PbCdSTe in R3m was studied in BEEF-vdW, where its E_form equals -0.45 eV atom⁻¹.
Within DFT-r2SCAN, CsRbTe in P4/nmm (+1.5% biaxial strain parallel to (001)) (remark: without LO-TO splitting) is found to have a highest phonon wavenumber at q = 0 (without LO–TO splitting) of 79 cm-1.
Within optB88-vdW, ordered Ta0.75Nb0.25W in P4/mmm is found to have a density of states within about 0.2 eV of the Fermi energy of 0.696 states/eV per atom.
Within MACE-MPA-0 (machine-learned potential), NbMnCoGa in F-43m is found to have a mean atomic volume of 13.5 Å^3/atom.
Within DFT-PBEsol, Pb3MgSe4 in R-3m (remark: without LO-TO splitting) is found to have a highest phonon wavenumber at q = 0 (without LO–TO splitting) of 227 cm-1.
Within PET-OMat-S (machine-learned potential), spinel nickel germanate (remark: without LO-TO splitting) is found to have a highest phonon wavenumber at q = 0 (without LO–TO splitting) of 703 cm-1.
Within spline MEAM (force field), bct silicon in I4/mmm (+1.5% uniaxial deformation along [001], cell otherwise fixed) is found to have a strain energy per atom of 3.015 meV per atom and a σ_uniaxial (tensile > 0) of 3.018 GPa.
In2B2PSb3 in P3m1 was studied in r²SCAN+rVV10 (remark: doubtful: it includes the strain energy of another functional's geometry), where its E_form equals 0.24 eV atom⁻¹.